Simulation summary

compound, space group, case, functional, remark, E_vac − E_F [eV]
Co-Pt-Cu compound CoPt2Cu, I4/mmm, "(1 0 0) facet, 5.7-Å-thick slab", DFT (PBEsol), -, 5.32
palladium gold antimonide (Pd3AuSb8), R-3, "(0001) facet, 7.5-Å-thick slab", hybrid DFT (HSE06), -, 4.76
MoSi2-type Au2Al, -, "(1 0 0) facet, 11.7-Å-thick slab", MVS, -, 4.49
Ta10Ge7, P-31m, "(11-20) surface, 7.7 Å film", DFT (r2SCAN), -, 4.17
Ti4Nb4Zn, I4/mmm, "(100) surface, 4.7 Å film", r2SCAN+rVV10, -, 3.68
ScInTe2, -, "(10-10) film, about 11 Å thick (on the ordered crystal's own axes)", MS-B86bl, -, 3.52
Ir-Rh compound Ir5Rh4, Immm, "(0 1 0) facet, 8.1-Å-thick slab", DFT (LDA), -, 4.63
Ti-Al compound TiAl2, Pmmn, "(0 1 0) facet, 9.4-Å-thick slab", DFT (LDA), -, 3.76
Ta-Sn compound TaSn, -, "thin (001)-oriented layer, around 11 angstroms thick, outermost tin swapped out for lead", DFT (PBEsol), -, 4.03
V-Ir-Zn compound V2Ir3Zn, P4/mmm, "(1 1 0) facet, 7.9-Å-thick slab", optB88-vdW, -, 5.22
La3As2S, Immm, "(0 1 0) facet, 9.0-Å-thick slab", r2SCAN+SOC, -, 2.81
Zr-Zn-In compound Zr2ZnIn, Pmmm, "(1 1 0) facet, 7.4-Å-thick slab", vdW-DF2, -, 4.35
yttrium tin selenide (Y5SnSe4), I4/m, "(1 0 0) facet, 13.7-Å-thick slab", DFT (PBEsol), -, 2.98
AuSb, Pnma, "(100) surface, 12.3 Å film", DFT (r2SCAN), -, 4.39
Y2Sb, -, "(001) film, about 8 Å thick", PBEsol+SOC, -, 2.64
Ti-Rh-Cu compound TiRhCu2, I4/mmm, "(1 0 0) facet, 7.1-Å-thick slab", DFT (r2SCAN), -, 4.43
magnesium lanthanum arsenide (Mg2LaAs2), -, "thin (10-11)-oriented layer, slab thickness of about 10 Å, indexed in the ordered cell, As atoms nearest the surface replaced with P", HISS, -, 4.44
magnesium rhodium silicide (MgRhSi2), Cmcm, "(0 1 0) facet, 17.9-Å-thick slab", DFT (r2SCAN), -, 3.54
Sc-Rh compound Sc3Rh, Pnma, "(0 1 0) facet, 12.6-Å-thick slab", optPBE-vdW, -, 3.14
vanadium cobalt nickel silicide (V3CoNi2Si3), P3m1, "(11-20) facet, 7.4-Å-thick slab", DFT (PBEsol), -, 4.26
Y-Rh-Pd-Sn compound Y3RhPd2Sn3, P-62m, "(10-10) facet, 19.5-Å-thick slab", DFT (r2SCAN), -, 3.21
Ca-Mg-Ga compound CaMgGa2, Fm-3m, "(1 1 0) facet, 9.8-Å-thick slab", DFT (r2SCAN), doubtful, 3.33
HfZr3S6, C2/m, "(010) surface, 21.3 Å film", r2SCAN+SOC, -, 3.99
Mg-Rh-Zn compound MgRhZn, I4/mmm, "(0 0 1) facet, 20.4-Å-thick slab", DFT (LDA), -, 3.48